First-principles data

At the DD-r2SCAN level, P migration by the interstitial mechanism in monoclinic HfO2 [P21/c] (path: the lowest for long-range travel within one plane, charge -1) (remark: not checked against measurements) shows a lowest principal value of the saddle's elastic dipole less the ground state's orientation average (positive if it expands the crystal) of 3.5 eV, a middle principal value of the saddle's elastic dipole less the ground state's orientation average (positive if it expands the crystal) of 18.9 eV and a highest principal value of the saddle's elastic dipole less the ground state's orientation average (positive if it expands the crystal) of 23.3 eV.